single N-for-O substitution in amorphous-phase Ga₂O₃, at the position of a host O atom formerly bound to Ga (1.85 Å), Ga (1.85 Å) and Ga (1.96 Å)
functional: r²SCAN
remark: a learned potential made the glass; not checked against measurements, and a related check on crystals missed; one site in one model
reaction energy for filling the oxygen vacancy with ½N₂ (charge state 0 → -1, Fermi level at the CBM, negative if favorable): 0.23 eV
reaction energy for filling the oxygen vacancy with ½N₂ (charge state +2 → -1, Fermi level at the CBM, negative if favorable): -0.54 eV

P segregated at the Σ7 (321)[-111] symmetric tilt grain boundary in fcc Rh, one impurity atom per 0.81 nm²
functional: r²SCAN
remark: only its sign was checked against measurements; the host has moments that may be an artifact
solute-induced change in the work of separation per solute atom in the Rice-Wang model, solute staying where cleavage leaves it (negative = embrittling): -0.86 eV
change in ideal work of separation per area, solute remaining where cleavage leaves it: -0.17 J/m²

aminated monoclinic HfO₂(001) with bridging NH₂ at 3.8 per nm² and bridging OH at 3.8 per nm², etch step *Hf + *OH + HF(g) + H2O(g) → *Hf-F + H2O(g) + H2O(g) (HF turning OH into H2O, with H2O as the proton's relay), 1.06 nm² surface cell
functional: rev-vdW-DF2//r²SCAN+rVV10
remark: not checked against measurements; a barrierless path may exist; other bonds change too; the surface is metastable, as it has a lower form
barrier for the reverse step, starting from the adsorbed products: 0.73 eV
overall activation energy with desorption included, taken as the largest climb from any state to a later one: 1.39 eV

CH₃C(CH)O* + O* → CH₃C(C)O* + OH* on Mo(321)
functional: harmonic transition-state theory on rev-vdW-DF2
remark: this method missed its lab check on barriers
log10 k_fwd (s⁻¹ per site, unit coverages) at 200 °C: 1.3
log10 k_fwd (s⁻¹ per site, unit coverages) at 300 °C: 3.3
log10 k_fwd (s⁻¹ per site, unit coverages) at 400 °C: 4.7
log10 of the backward rate constant in site⁻¹ s⁻¹ at 300 °C and unit coverages: 3.4